compound & case & method & remark & valence-band-edge shift from the wurtzite phase, referenced to the anions [eV] & conduction band minimum relative to that of the wurtzite phase, anion-aligned [eV] \\
\hline
zinc blende ZnO co-doped with 8.33% Na and 8.33% Sc on the cation sites & 0 GPa, Zn40Na4Sc4O48 quasirandom supercell, single configuration & HSE06 on r2SCAN+rVV10 geometries & not checked against measurements & 0.06 & -0.11 \\
rock salt GaN with Fe on 8.33% of the cation sites & stress-free, one quasi-random Ga44Fe4N48 cell & HSE06 on r2SCAN+rVV10 geometries & not checked against measurements; an electronic state is unsure & 0.15 & -0.86 \\
h-BN-like ZnO with 12.5% La and 6.25% compensating vacancies on the cation sublattice, constrained to be planar & 0 GPa, Zn39La6O48 quasirandom supercell, single configuration & HSE06 on r2SCAN+rVV10 geometries & not checked against measurements & 0.06 & -0.09 \\